- Ca₃Cd₇Cl₁₀H₁₀O₁₀ (space group P3m1, trigonal): HSE06+D3 formation energy per atom -1.56 eV/atom
- Ag₂CdS₂Se₂Si (space group C2, monoclinic): HSE volume per atom 24.1 Å³ per atom
- BaNiO3 (space group R-3m): r²SCAN B_0 108 GPa
- alpha-quartz O₂Si (space group P3₁21, trigonal), Hᵢ: derived from HSE06, and from the study of a defect (r2SCAN, against HSE06's band edges) ΔE_f(H⁺) for E_F at the donor level of hydrogen 3.05 eV
- D011 Al₃Ni: r²SCAN formation energy per atom -0.41 eV/atom [experimental value: formation enthalpy -150.6 kJ/mol, or -0.3902 eV/atom (orthorhombic, 298 K)]
- HN₃Sr₃Ti (space group Cmcm, orthorhombic): HSE calculated lowest direct bandgap 1.73 eV
- Cs₅PtRbTe₂ (space group Amm2, orthorhombic): r2SCAN+rVV10 B_0 15 GPa
- Ag₁₅Cd₈CuGe₈OSe₃₁ (space group P1, triclinic): HSEsol volume per atom 25.1 Å³ per atom